tetragonal ZrIn₂Al in I4/mmm, tetragonal was studied in PET-OMat-S (machine-learned potential), where its softest optical mode frequency at q = 0 (negative if unstable) equals 91.28 1/cm.
trigonal K₂AgIrH₆ in P-3m1, trigonal was studied in PBEsol0+SOC, where its softest optical mode frequency at q = 0 (negative if unstable) equals 17.22 1/cm.
cubic BaSrZnAg in F-43m, cubic was studied in WC, where its softest optical mode frequency at q = 0 (negative if unstable) equals 57.61 1/cm.
Within PBEsol, orthorhombic RbKInF₅ in Pmmm, orthorhombic is found to have a softest optical mode frequency at q = 0 (negative if unstable) of -56.30 1/cm, an average high-frequency dielectric constant of 1.981 and a long-wavelength index of refraction (isotropic average) of 1.408.